a-InGaZnO4 model prepared by cooling at 270 K/ps, O atom (bonded to 1 In and 2 Ga; 2.82 Å from the defect) at an O vacancy holding one H (charge +1; as H on metal; the missing O was bonded to 2 In, 1 Ga and 1 Zn; nearest metals Ga at 1.8 Å, Zn at 2.2 Å, In at 2.6 Å, In at 2.8 Å and Ga at 3.3 Å); r2SCAN meta-GGA (remark: such values missed their lab check; a learned potential made the glass; the sign means little, as η is near 1); electric quadrupole coupling constant C_Q of the O-17 nucleus: -5.06 MHz; η (EFG): 0.97